r2SCAN meta-GGA run on (001)-oriented InPd4Pt2 surface in No. 12, 12.5 Å thick layer finished: electron work function = 5.31 eV
r2SCAN+D3(BJ) run on stannic oxide in No. 164 finished: lattice parameter a = 3.196 Å, lattice parameter c = 4.506 Å, theoretical density = 6.281 g/cc, average nearest-neighbor distance ⟨dNN⟩ = 2.094 Å, mean interlayer distance = 4.506 Å [measured: SnO2 (tetragonal, P42/mnm): density = 7 g/cm³]
HSE06 hybrid DFT run on (010)-oriented Ga2Zn3Ag3 surface in No. 12, 5.1 Å thick layer finished: calculated energy gap = 0.00 eV
r2SCAN meta-GGA run on (10-10)-oriented CaBaF2 surface in No. 166, 6.3 Å thick layer finished: average nearest-neighbor distance ⟨dNN⟩ = 2.270 Å, geometric slab thickness excluding atomic radii = 5.487 Å, shortest interatomic distance d_min = 2.074 Å
HSE06 hybrid DFT run on (11-20)-oriented Y4SeS2 surface in No. 166, 5.8 Å thick layer finished: calculated energy gap = 0.00 eV
DFT (PBEsol) run on Ni2GaP in P21/c, (010) surface, 8.4 Å film finished: electron work function = 4.82 eV
DFT (PBEsol) run on Zn6Se5Te in P31m finished: calculated energy gap = 1.16 eV
rVV10 run on arsenic(III) selenide in No. 12, Ir at the As position (3-fold site), 1/12 substitution finished: substitutional energy = 0.65 eV
DFT-LDA run on CoFe3Ta2, (10-10)-oriented film, approximately 12 Å thick, indexed in the ordered unit cell, with Ru on the outermost Fe sites finished: electron work function = 4.24 eV
r2SCAN meta-GGA run on (010)-oriented Zr2MnIn2Se6 surface in No. 12, 11.3 Å thick layer finished: E_vac − E_CBM = 4.53 eV
revTPSS run on HgRh4La in No. 216 finished: E_form = -0.25 eV per atom
rVV10 run on Bi3Se4 in R-3m, Mg substituting for Bi (site 1 of 2), 1 in 12 finished: mean density of states in a window of roughly ±0.4 eV centred on EF = 0.390 states/eV per atom